First-principles data

At the PBE level, tetragonal Hf3GeO8 [#115] shows a cell volume per atom of 11.1 Å3/atom. At the PBE+U level, trigonal ScCuO2 [#156] (constrained to the CuGaO2 lattice) shows a computed Eg of 0.62 eV. Measurements on unstrained ScCuO2 (phase not stated) find an optical gap of 3.3 eV. At the PBEsol level, ferroelectric NbLiO3 (Cc input geometry) shows a computed Eg of 3.47 eV. When it is measured, the optical gap is 3.78 eV. At the r²SCAN level, orthorhombic AgNbZrLi [#25] shows a cell volume per atom of 18.1 Å3/atom.